DFT results

With LDA, we obtain for a (112̄0) slab of Ni₂AgAl₃ [P3m1] (6.9 Å film) (remark: doubtful: it includes the strain energy of another functional's geometry) a surface energy of 1.59 J m⁻². Calculations on the (110) surface of Ni2AuCu [P4mm] (7.7 Å film) with MACE-MPA-0 (machine-learned potential) yield a surface energy of 1.54 J m⁻². With HSE, we obtain for a (010) slab of zirconium monogermanide (ZrGe) [Cmcm] (5.0 Å film) (remark: doubtful: it includes the strain energy of another functional's geometry) a surface energy of 1.39 J m⁻². With r²SCAN, we obtain for a (112̄0) slab of Nb₄AuAlC₂ [P6̄m2] (4.7 Å film) a surface energy of 2.46 J m⁻². Calculations on a (100) slab of SrNi₂Si [Pmmn] (6.0 Å film) with PET-OMat-S (machine-learned potential) yield a surface energy of 1.17 J m⁻². Calculations on a (112̄0) slab of PtCu₃ [R3̄m] (5.3 Å film) with MACE-MPA-0 (machine-learned potential) yield a surface energy of 1.62 J m⁻². With HSE, we obtain for a (010) slab of CsNa₂F₃ [Immm] (6.9 Å film) a surface energy of 0.28 J m⁻². Calculations on a (100) slab of RbGdTe₄ [P4/nbm] (13.5 Å film) with SevenNet-0 (machine-learned potential) yield a surface energy of 0.30 J m⁻². Calculations on the (110) surface of Mg4Ga2N [I41/amd] (6.0 Å film) with r²SCAN yield a surface energy of 1.22 J m⁻². With HISS+SOC, we obtain for a (001) slab of WPd₄ [I4/m] (7.6 Å film) (remark: doubtful: it includes the strain energy of another functional's geometry) a surface energy of 2.18 J m⁻². Calculations on a (001) slab of YNiAl₃ [Pnma] (21.1 Å film) with PET-OMat-S (machine-learned potential) yield a surface energy of 1.52 J m⁻². Calculations on the (010) surface of NbV2W3Mo6 [Cmmm] (14.0 Å film) with GGA-PBEsol yield a surface energy of 3.83 J m⁻². Calculations on the (110) surface of TiCrMnAl [F-43m] (8.4 Å film) with r²SCAN (remark: doubtful) yield a surface energy of 2.01 J m⁻². Calculations on the (010) surface of Ta2Nb3Ru [Cmmm] (6.8 Å film) with r²SCAN yield a surface energy of 2.56 J m⁻². Calculations on a (010) slab of Ba₃SiI₂ [Fddd] (6.9 Å film) with HSE yield a surface energy of 0.26 J m⁻². With HSE, we obtain for the (110) surface of CaMgAu2 [P4/mmm] (9.7 Å film) (remark: doubtful: it includes the strain energy of another functional's geometry) a surface energy of 0.65 J m⁻². With HSE, we obtain for a (001) slab of NaCdSbS₃ [C2/c] (16.5 Å film) a surface energy of 0.09 J m⁻². With HSE, we obtain for a (101̄0) slab of Ta₂Ni₃Ge [P6₃/mmc] (8.4 Å film) (remark: doubtful: it includes the strain energy of another functional's geometry) a surface energy of 2.63 J m⁻². With r²SCAN, we obtain for a (101̄0) slab of Sc₂SiTe [R3̄m] (6.8 Å film) a surface energy of 1.00 J m⁻². Calculations on the (001) surface of AgCu3 [Imma] (14.7 Å film) with EAM (force field) yield a surface energy of 0.96 J m⁻². Calculations on a (0001) slab of Ni₃AuSb₈ [R3̄] (3.6 Å film) with r²SCAN+rVV10 yield a surface energy of 0.69 J m⁻². With HSE03+SOC, we obtain for the (001) surface of ZnInGa [C2/m] (6.0 Å film) (remark: doubtful: it includes the strain energy of another functional's geometry) a surface energy of 0.67 J m⁻². Calculations on the (010) surface of HfRh6Al5 [Cmmm] (6.3 Å film) with HSE (remark: doubtful: it includes the strain energy of another functional's geometry) yield a surface energy of 2.06 J m⁻². Calculations on a (110) slab of Sc₄AsSe₄ [I4/m] (6.0 Å film) with PET-OMat-S (machine-learned potential) yield a surface energy of 0.83 J m⁻².